compound  symmetry  case  functional  result
VB2F8  C2/m  neutral F interstitial, 33-atom cell  LDA+U  net magnetic moment of the simulation cell (spin only) 8 μ_B; maximum spin magnetic moment on a single atom 2.770 μ_B
Ru2MoSi  P4/mmm, #123  Mo_Si^{0}, periodic cell with 32 atoms  DFT (r2SCAN)  DOS near E_F (about ±0.4 eV) 0.540 states/eV per atom
CaH2PbO2Br2  Cm, #8  -  DFT (r2SCAN)  a 11.49 Å; b 3.938 Å; cell length c 7.366 Å; ρ 4.986 g cm⁻³; average nearest-neighbor distance ⟨d_NN⟩ 1.771 Å; lattice angle β of the conventional cell 118.2 °
Ru2Ca2O7  I41/amd, #141  In_Ru, 1 in every 8 substituted  DFT (PBEsol)  DOS near E_F (about ±0.4 eV) 0.678 states/eV per atom